{"compound": "Co2NiSi6", "space_group": "I4/mmm", "system": "(100) surface, 7.5 Å film", "method": "r²SCAN", "surface formation energy [J/m2]": 1.83}
{"compound": "NbVC₂", "space_group": "R3̄m", "system": "neutral interstitial N atom (Nᵢ), 28-atom simulation cell", "method": "GGA-PBEsol", "maximum atomic displacement in the host lattice [Å]": 1.519}
{"compound": "delta-MoN", "space_group": "P63mc", "method": "GGA-PBEsol", "lattice parameter a [Å]": 5.680, "unit-cell parameter c [Å]": 5.615, "experiment": "a = 5.725, c = 5.608 Å (hexagonal, N superlattice)"}
{"compound": "GaAl₂SbAs₂", "space_group": "I4̄m2", "method": "GGA-PBE", "volume [Å³/atom]": 25.8}
{"compound": "InGaSe2", "space_group": "P-3m1", "system": "sheet, 3 layers", "method": "PBE+D3(BJ)", "cleaving energy [J/m2]": 0.30}
{"compound": "ordered Na₀.₇₅Li₀.₂₅F", "space_group": "Pm3̄m", "method": "GGA-PBE", "remark": "doubtful: it includes the strain energy of another functional's geometry", "LiF–NaF mixing energy (Fm3̄m endmembers as reference) [meV atom⁻¹]": 51.13}
{"compound": "SnSi₅C₆", "space_group": "P3m1", "system": "neutral C-site vacancy (VC) (site 1 of 6), 48-atom host supercell, chemical potentials taken from the elemental phases", "method": "MACE-MPA-0+D3(BJ) (machine-learned potential)", "ΔEf [eV]": 2.36}
{"compound": "TiB", "space_group": "Pnma", "system": "Sc-on-Ti substitution (ScTi), 1 out of 16", "method": "r2SCAN+SOC", "density of states N(E) averaged over approximately EF ± 0.4 eV [states/eV per atom]": 0.503}